Computed values

Pt<sub>2</sub>Rh<sub>5</sub>Ru<sub>2</sub> [P-1] by r²SCAN → lightness in the CIE L*a*b* color space 92, redness (a*) 0.00, CIELAB b* 2, CIELAB chroma 2
NiRhSe4 [P2/m] by r2SCAN+rVV10 → lightness in the CIE L*a*b* color space 80, redness (a*) 0.00, CIELAB b* 5, CIELAB chroma 5
NiRh<sub>2</sub>Si [Fm-3m] by r²SCAN → lightness in the CIE L*a*b* color space 79, redness (a*) -1, CIELAB b* 1, CIELAB chroma 2
GaZn<sub>3</sub>Ag<sub>4</sub>Ba<sub>2</sub> [P-4m2] by r²SCAN → lightness in the CIE L*a*b* color space 89, redness (a*) -3, CIELAB b* 2, CIELAB chroma 4
In<sub>9</sub>Ag<sub>2</sub>Y<sub>3</sub> [Immm] by r²SCAN → lightness in the CIE L*a*b* color space 82, redness (a*) 2, CIELAB b* -2, CIELAB chroma 3
AuTi₅N₄ [R-3m] by r²SCAN → lightness in the CIE L*a*b* color space 81, redness (a*) 1, CIELAB b* 10, CIELAB chroma 10
MoW<sub>4</sub>V<sub>5</sub> [P4/mmm] by r²SCAN → lightness in the CIE L*a*b* color space 80, redness (a*) 0.00, CIELAB b* 1, CIELAB chroma 1
Ag<sub>3</sub>MgSc<sub>2</sub> [P4/mmm] by r²SCAN → lightness in the CIE L*a*b* color space 77, redness (a*) -2, CIELAB b* 6, CIELAB chroma 6
Pd<sub>4</sub>Rh<sub>2</sub>La<sub>2</sub>B [P4/mmm] by r²SCAN → lightness in the CIE L*a*b* color space 79, redness (a*) -3, CIELAB b* 6, CIELAB chroma 6
Ba₃AsBr₂ [Immm] by r2SCAN+rVV10 → lightness in the CIE L*a*b* color space 47, redness (a*) -6, CIELAB b* -5, CIELAB chroma 8
BiInSr<sub>4</sub> [Pmmn] by r²SCAN → lightness in the CIE L*a*b* color space 70, redness (a*) 5, CIELAB b* 1, CIELAB chroma 5
Pt<sub>7</sub>ScLa<sub>2</sub>P<sub>3</sub> [I-4m2] by r²SCAN → lightness in the CIE L*a*b* color space 77, redness (a*) -2, CIELAB b* 7, CIELAB chroma 7
Y6NiSe3S2 [C2/m] by r²SCAN → lightness in the CIE L*a*b* color space 59, redness (a*) 3, CIELAB b* 6, CIELAB chroma 6
Pd<sub>2</sub>LaSi [Pnma] by r²SCAN → lightness in the CIE L*a*b* color space 76, redness (a*) 0.00, CIELAB b* 5, CIELAB chroma 5
ZnAu<sub>2</sub>La<sub>3</sub> [P4/mmm] by r²SCAN → lightness in the CIE L*a*b* color space 84, redness (a*) -7, CIELAB b* 8, CIELAB chroma 10
Ru<sub>4</sub>WV<sub>5</sub> [P4/mmm] by r²SCAN → lightness in the CIE L*a*b* color space 82, redness (a*) 1, CIELAB b* -2, CIELAB chroma 2
La2MgGa6 [P-3m1] by r²SCAN → lightness in the CIE L*a*b* color space 84, redness (a*) -1, CIELAB b* 1, CIELAB chroma 1
In<sub>2</sub>Sc [Cmmm] by r²SCAN → lightness in the CIE L*a*b* color space 82, redness (a*) 0.00, CIELAB b* 1, CIELAB chroma 1
IrYP [P2<sub>1</sub>3] by r²SCAN → lightness in the CIE L*a*b* color space 76, redness (a*) -1, CIELAB b* -3, CIELAB chroma 3
Zr3Mo [P4/mmm] by r²SCAN → lightness in the CIE L*a*b* color space 78, redness (a*) 2, CIELAB b* 4, CIELAB chroma 4
LaIn [Pmma] by r²SCAN → lightness in the CIE L*a*b* color space 81, redness (a*) 1, CIELAB b* 0.00, CIELAB chroma 1
AgMg<sub>5</sub>La<sub>6</sub> [Cmmm] by r²SCAN → lightness in the CIE L*a*b* color space 80, redness (a*) 4, CIELAB b* 1, CIELAB chroma 4
Ga<sub>3</sub>Y [P6<sub>3</sub>/mmc] by r²SCAN → lightness in the CIE L*a*b* color space 86, redness (a*) -1, CIELAB b* 1, CIELAB chroma 1
ZrYP<sub>2</sub> [P4/mmm] by r²SCAN → lightness in the CIE L*a*b* color space 64, redness (a*) 0.00, CIELAB b* -4, CIELAB chroma 4